Formula & Symmetry & Method & Total magnetic moment per atom [μB per atom] \\
\hline
Ti2RuO6 & Pbcn & r²SCAN & 0.00 \\
cubic TiGe$_2$N$_4$ & Fd$\bar{3}$m, no. 227 & r²SCAN & 0.00 \\
Sc6Ir2B & Immm & r²SCAN & 0.00 \\
trigonal gallium boride (Ga$_2$B$_3$) & P$\bar{3}$m1, no. 164 & r²SCAN & 0.00 \\